According to r²SCAN+rVV10 shifted to the HSE06 gap, Sr<sub>2</sub>GeS<sub>4</sub> (space group Ama2, orthorhombic) has a refractive index in the long-wavelength limit of 2.18, an electronic part of the relative permittivity (ε<sub>el</sub>) of 4.75, a 589 nm refractive index of 2.26, a double refraction at long wavelengths of 0.050, a Δn at 589 nm of 0.056 and an Abbe number of 20.

According to r²SCAN, PtPdTi<sub>2</sub> (space group P4/mmm, tetragonal) has a rigidity modulus of 78.4 GPa, a Young's modulus (Y) of 206 GPa, a Poisson's coefficient ν of 0.32, a theoretical density of 10.7 g/cm³, a bulk modulus under hydrostatic loading of 187 GPa and a universal anisotropy index A^U of 0.93.

According to HSE, KCoUSe3 (space group Cmcm) has a calculated bandgap of 1.72 eV.

According to r²SCAN, GaRh<sub>5</sub>Ti<sub>4</sub> (space group P4/mmm, tetragonal) has a titanium 3d density of states at the Fermi energy per eV per titanium atom of 1.31, a rhodium 4d density of states at the Fermi energy per eV per rhodium atom of 0.66, a gallium 4s density of states at the Fermi energy per eV per gallium atom of 0.13 and a gallium 4p density of states at the Fermi energy per eV per gallium atom of 0.23.

At the r²SCAN+rVV10 level, BaCs<sub>3</sub>Ge<sub>2</sub>Br<sub>9</sub> (space group P-3m1, trigonal) shows a mean atomic volume of 37.9 A^3/atom.

According to r²SCAN, ZnCuLaCa (space group F-43m, cubic) has an ε<sub>2</sub>^inter(0.5 eV) of 64, an ε<sub>2</sub>^inter(0.75 eV) of 31, an ε<sub>2</sub>^inter(1 eV) of 22, an ε<sub>2</sub>^inter(1.25 eV) of 16, an ε<sub>2</sub>^inter(1.5 eV) of 14 and an ε<sub>2</sub>^inter(2 eV) of 12.

At the r²SCAN level, Nb<sub>3</sub>TaCa<sub>3</sub>N<sub>8</sub> (space group R-3m, rhombohedral) shows a mean atomic volume of 12.7 A^3/atom.

According to r²SCAN, tetragonal BaTiO3 (space group P4mm) has a theoretical density of 5.97 g/cm³. As measured, BaTiO3 (P4mm) has a density of 6.04 g/cm³.